DFT results

With r2SCAN, we obtain for AuIn2AsS2 (space group I-4m2, tetragonal) (using the AgIn2AsS2 cell parameters) an average nearest-neighbor distance ⟨d_NN⟩ of 2.547 angstrom and an avg. NN distance at the Au site (4 neighbors) of 2.529 angstrom. Calculations on Pd2CuSn (space group Fm-3m, cubic) with PBEsol yield a formation energy of -0.42 eV/atom. With r²SCAN+rVV10, we obtain for Tl2Se5 (space group C2/m, monoclinic) (remark: doubtful: it includes the strain energy of another functional's geometry) a formation energy of -0.19 eV/atom. Calculations on Ba2CuP2 (space group Cmc21, orthorhombic) with PET-OMAD-S (machine-learned potential) yield an atomic volume of 28.3 Å^3/atom. With PBEsol, we obtain for rock-salt NpTe a magnetic moment of 2.21 μB/atom. Calculations on Mn2Fe3Co2Ni3 (space group P4/mmm, tetragonal) with HISS yield a calculated band-gap energy of 0.00 eV. Calculations on ordered GaSe0.75S0.25 (space group P63mc, hexagonal) with HSE06+D3 yield a cell parameter a of 3.708 angstrom, a lattice constant c of 32.01 angstrom, a density ρ of 4.774 g/cm3, an average nearest-neighbor distance ⟨d_NN⟩ of 2.422 angstrom, a minimum first-shell distance around Ga of 2.364 angstrom and a distance from Ga to its farthest first-shell neighbor of 2.449 angstrom. Calculations on C2H6Cl5SeTa (space group Cmc21, orthorhombic) with HSE06+D3(BJ) yield a calculated band-gap energy of 3.24 eV. Calculations on cubic BaPbO3 (space group Pm-3m, cubic) with WC yield an electronic density of states near the Fermi level (within about 0.2 eV) of 0.432 states/eV per atom. With HSE06, we obtain for Sc4BP2 (space group I4/mmm, tetragonal) (remark: doubtful: it includes the strain energy of another functional's geometry) a formation energy of -0.91 eV/atom. Calculations on PtSTe (space group F-43m, cubic) with HSE06 yield an atomic volume of 25.0 Å^3/atom. Calculations on KTlCdZrS4 (space group I222, orthorhombic) with PBEsol (remark: doubtful) yield a directionally averaged hole effective mass (harmonic mean) of 0.817 m_e.